## Co₄InLu (space group F4̄3m), double counting: fixed, kelvin: 600
PBEsol+DMFT at 600 K with a fixed double counting, paramagnetic results
paramagnet's gap by DMFT: 0.0 eV
mass enhancement by DMFT: 2.2
electronic heat capacity coefficient γ by DMFT, per formula unit: 76.2 mJ/(mol K²)
paramagnet's largest lasting local moment along one axis by DMFT: 0.7 μB
largest instantaneous local moment along one axis by DMFT: 1.56 μB

## Mn₄P₃Rb (space group P4/mmm)
r²SCAN+rVV10 results
magnetic moment: 0.00 μB/atom

## Cs2CrTe2 (space group Ibam)
GGA-PBE results
formation energy: -0.65 eV/atom

## KNi₂P (space group Pmmn)
GGA-PBE results
magnetic moment: 0.00 μB/atom

## Ba3AsN (space group Pnma)
HSE results
calculated band gap: 1.07 eV

## AlAsO₃ (space group P3̄1c)
HSE results
calculated least direct gap: 5.60 eV

## CsK₂P (space group Fm3̄m)
r²SCAN+rVV10 results
volume: 32.5 Å³/atom

## MnNiAs (space group Pnma)
r²SCAN+rVV10 results
largest atomic moment: 3.89 μB
magnetisation: 1.13 T
size of the spin polarisation at Fermi level: 69 %
lead of parallel spins over the best other order: 15 meV per magnetic atom

## Ho5Ni3Be (space group C2/m)
r²SCAN results
density: 8.93 g/cm³
energy above competing phases: 32 meV/atom
states at Fermi level: 0.74 per eV per atom

## elpasolite-type F₆FeK₂Li
r²SCAN+U results
volume: 12.7 Å³/atom

## GeI2 (space group R-3m)
r²SCAN+D4 results
exfoliation energy: 9.8 meV/Å²
depth of a free layer's highest filled level below the vacuum's: 6.04 eV
net moment of a free layer: 0 μB per nm²
calculated excess of a free layer's least direct gap over its band gap: 0.35 eV
calculated excess of a free layer's band gap over the crystal's: 0.19 eV

## Ca₂Cd₃Pb (space group P6₃/mmc)
GGA-PBE results
volume: 27.5 Å³/atom

## ClMnO₃Sr₂ (space group P4/nmm)
GGA-PBE results
formation energy: -2.39 eV/atom

## F₆LiV₂ (space group P312)
r²SCAN+U results
largest atomic moment: 2.12 μB
magnetisation: 0.60 T
lead of parallel spins over the best other order: 12 meV per magnetic atom

## BiMnO3 (space group C2/c), element: Mn
PBEsol+U+V results
mean U by linear response: 7.53 eV
mean V to the ligands by linear response: 1.05 eV
d share of the valence-band top by PBEsol+U+V: 20 %

## Be2P3O6F7 (space group R32)
r²SCAN results
density: 1.64 g/cm³
energy above competing phases: -4 meV/atom
cohesive energy: 5.07 eV/atom